wurtzite Al0.75Sc0.25N:O with 6.25% anion-site substitution and 2.08% of cation sites vacant for charge compensation, (0001) film, -2% epitaxial strain, one Al35Sc12N45O3 SQS supercell, single-domain state by DFT-LDA (remark: not checked against measurements) → second-order elastic constant C11 330 GPa, second-order elastic constant C12 167 GPa, second-order elastic constant C13 131 GPa, second-order elastic constant C33 286 GPa, second-order elastic constant C44 84 GPa
monoclinic ZrO2, space group P21/c, doped with yttrium (6.25% of cation sites) and containing 1.56% compensating oxygen vacancies, coherent with the (001) plane of the polar phase at +2% biaxial strain, in its own most stable orientation, one SQS supercell (Zr30Y2O63) by HSE06 on r²SCAN+rVV10 geometries (remark: not checked against measurements) → highest occupied level relative to that of the polar Pca2_1 film, aligned at the anions 0.07 eV, anion-aligned conduction band edge, with the polar Pca21 film's conduction band edge as zero 0.35 eV
dissociative ionization of gas-phase GeH3Cl by electron impact to give GeH3⁺ + Cl + 2e⁻ by r²SCAN-D4//ωB97X-D3(BJ) (remark: not checked against measurements) → 0 K thermochemical threshold energy 12.20 eV
aqueous [Mg(HO2)(OH)(H2O)3], trigonal bipyramidal, singlet, ligand bound by 1 O, protonated at O; ligand, in any protonation state: peroxide by ωB97M-V/SMD//B3LYP-D4 with no outer waters → Mg–O(ligand) Wiberg bond index 0.14, WBO(Mg–OH) 0.16, smallest Mg–O(water) Wiberg bond index (WBI) 0.08, maximum magnesium–water bond order (Wiberg) 0.10
the reaction 13/3 Al(CH3)3(g) + TiF4(g) → Al3Ti(s) + 4/3 AlF3(g) + 13/2 C2H6(g) by ωB97M(2) with measured sublimation enthalpies and rev-vdW-DF2's formation energy of the solid (remark: the same calculation in ωB97M-V missed its lab check) → ΔH_298K for the reaction -4.60 eV
cubic Al (space group Fm-3m), H-N interstitial pair, supercell with 108 lattice sites by r2SCAN meta-GGA (remark: not checked against measurements; only an order of magnitude, with no vibrational entropy) → common logarithm of the equilibrium pair formation constant at 100 °C (pairs over the product of unbound solutes, each normalised per host atom, at infinite dilution) 3.0, common logarithm of the equilibrium pair formation constant at 400 °C (pairs over the product of unbound solutes, each normalised per host atom, at infinite dilution) 2.1
bare Cu(111), full inhibitor layer of ethanethiol (bound by EtSH → C2H5S* + ½ H2), 1.48 nm² cell, 6.1 molecules per nm² by rev-vdW-DF2//r²SCAN+rVV10 (remark: r2SCAN+rVV10 missed its lab check on layers' densities and losses) → average energy change of the reaction per molecule -1.13 eV, ΔE_rxn for re-adsorbing the most weakly bound molecule -1.22 eV
Ba3Al2Sn2 (space group Immm), r2SCAN structure, axes a < b < c by r²SCAN+SOC → ρ₀λ product along a (constant mean free path approximation) 30.3 ×10⁻¹⁶ Ω m², ρλ along the b axis at constant λ 45.2 ×10⁻¹⁶ Ω m², resistivity–mean free path product for transport along c, constant-λ approximation 408 ×10⁻¹⁶ Ω m², resistivity × mean free path (constant MFP, based on direction-averaged conductivity) 52.1 ×10⁻¹⁶ Ω m²